C10H16CdN2O4S4 (space group P-1) by r2SCAN and r2SCAN+rVV10 => highest longitudinal-optic (LO) polar mode frequency 3139 1/cm
CaAl2Se2S2 (space group Cccm) by DFT-r2SCAN => highest longitudinal-optic (LO) polar mode frequency 487 1/cm
NiAsF (space group P2_1) by r2SCAN and PBEsol+U => highest longitudinal-optic (LO) polar mode frequency 484 1/cm
W7MoSe16 (space group P-6m2) by r2SCAN and r2SCAN+rVV10 => highest longitudinal-optic (LO) polar mode frequency 334 1/cm
BaCuSi4O10 (space group P4/ncc) by r2SCAN and HSE06 => highest longitudinal-optic (LO) polar mode frequency 1294 1/cm
matteuccite (NaHSO4·H2O) by DFT-r2SCAN => highest longitudinal-optic (LO) polar mode frequency 3632 1/cm
CdPt3O6 (space group Cmmm) by DFT-r2SCAN => highest longitudinal-optic (LO) polar mode frequency 695 1/cm
CrP2O6 (space group C2/c) by r2SCAN+U and HSE06 => highest longitudinal-optic (LO) polar mode frequency 1340 1/cm